formula  system  theory  remark  result
free pair of neutral phosphorus and chlorine atoms  collision: head-on, energy: CM frame, electronic state: lowest found  scalar-relativistic Hartree-Fock  not checked against measurements  classical turning point at 1 eV 1.630 angstrom; classical turning point at 3 eV 1.550 angstrom; classical turning point at 10 eV 1.395 angstrom; classical turning point at 30 eV 1.198 angstrom; classical turning point at 100 eV 0.933 angstrom; classical turning point at 300 eV 0.654 angstrom
amorphous Ga-Zn mixed oxide with a molar Ga-to-Zn ratio of 1:5  O atom (neighbours Zn at 1.95 Å (which has 4 O), Zn at 1.97 Å (4 O), Zn at 1.97 Å (4 O), Zn at 2.00 Å (4 O)), defect-free, melt-quenched sample 2  r2SCAN meta-GGA  not checked against measurements; a learned potential made the glass  initial-state O 1s core-level binding energy shift relative to the O average in the defect-free film -0.26 eV
substitutional Cl on one Sc site 4.8 Å below the Sc-terminated ScSi(010) surface  axes c < a < b, Cl relaxes off the site  rev-vdW-DF2  this method missed its lab check on pure metals; metastable, as a structure with a displaced host atom lies over 1 eV lower  E_sub (Cl from HCl(g) − ½H2(g), Sc to Sc(s)) 3.54 eV
cyclo[CH2CH2CH2CH2CH2CH] adsorbed on Mo(321)  -  optB88-vdW//rev-vdW-DF2  the same calculation in rev-vdW-DF2 missed its lab check  E_form using CH4 gas and H2 gas as references 3.13 eV
dissociation of adsorbed CH3C(CH3)NC(CH3)N into adsorbed CH3C(CH2)NC(CH3)N and H on the Al/Ni-terminated NiAl(110) surface  -  optB88-vdW//rev-vdW-DF2  not checked against measurements  energy of reaction with all species adsorbed separately 0.04 eV
NH2 adsorbed on aminated monoclinic HfO2(001), with 3.8 bridging NH2 and 3.8 bridging OH per nm²  associative (non-dissociative) adsorption at 0.95 nm⁻²  r2SCAN+rVV10  not checked against measurements; the surface is metastable, as it has a lower form  adsorption energy, negative when adsorption is favourable -1.07 eV
reaction Co(EtCp)* → Co(cyclo[C(CHCH3)CHCHCHCH])* + H* on Al/Co-terminated CoAl(110)  -  harmonic transition-state theory on optB88-vdW//rev-vdW-DF2  the same calculation in rev-vdW-DF2 missed its lab check on barriers; the program warned about an electronic state  log10 k_f(200 °C) in s⁻¹ 6.8; log10 k_f(300 °C) in s⁻¹ 7.8; log10 k_f(400 °C) in s⁻¹ 8.6; log10 of the reverse reaction rate per site in s⁻¹ at unit coverages and 300 °C 7.2
free pair of neutral sodium and antimony atoms  lowest-lying state found, classical elastic scattering, repulsive part of the interaction, vs. relative kinetic energy  scalar-relativistic r2SCAN  not checked against measurements  σ_m at 100 eV 3.63 Å²; σ_m at 300 eV 2.20 Å²; σ_m at 1000 eV 1.08 Å²; σ_m at 3000 eV 0.508 Å²